DFT results

With r2SCAN+rVV10, we obtain for CsPuSiS4 (P-1) a magnetic moment of 0.71 μB per atom.

Calculations on Rb$_{2}$Li$_{5}$B$_{7}$O$_{14}$ (Ama2) with DFT-r2SCAN yield an electron mass parallel to the a-axis of 0.53 mₑ, an effective electron mass in the c direction of 0.61 mₑ and a m$_{e}$* along b of 0.78 mₑ.

Calculations on Rb$_{2}$MgPo$_{2}$ (Ibam) with r2SCAN shifted to the HSE06 gap + SOC yield a refractive index n along [100] at λ = 589 nm of 2.49, a RI at 589 nm (along b) of 2.52 and a n$_{c}$(589 nm) of 2.58.

Calculations on Sr$_{2}$Pd$_{2}$Pt$_{2}$P$_{3}$ (I$\bar{4}$m2) with DFT-r2SCAN yield an electronic density of states N(E$_{F}$) with SO coupling of 0.35 per eV per atom.